Calculated properties

formula  space group  system  method  surface energy per unit area [J m⁻²]
LiNi5Sn3 intermetallic  #63  (110) face, non-spin-polarized  r²SCAN  0.9
tantalum niobium oxide TaNb38O40  #1  (-111) face  r²SCAN  2.0
Ti2Dy12Si10O41  #12  (40-1) face  r²SCAN  1.4
ThP2O7  #29  (010) face  r²SCAN  0.4
Y4CoIr3Al4 intermetallic  #6  (10-1) face  r²SCAN  1.4
Zr2IrAl3 intermetallic  #166  (21-31) face  r²SCAN  2.1
TiNa4TeSe3  #4  (110) face  r2SCAN+rVV10  0.4
magnesium tin telluride Mg4Sn11Te16  #123  (101) face  r2SCAN+rVV10  0.3
lithium lanthanum tin telluride LiLa3SnTe3  #9  (010) face  r2SCAN+rVV10  0.8
calcium titanium oxide CaTiO3  #148  (10-14) face  r²SCAN  1.0
Re3Pt4 intermetallic  #176  (10-10) face  r²SCAN  2.2
BaPt5  P6/mmm  (21-31) surface  r²SCAN  1.5
Hf8AuC4SeBr7  #156  (0001) face  PBEsol  0.1
Mg2PN3  #9  (010) face  r²SCAN  1.7
BiGeSe2I  #12  (40-1) face  r2SCAN+D4  0.3
titanium tungsten oxide TiWO4  #14  (111) face  r²SCAN  1.1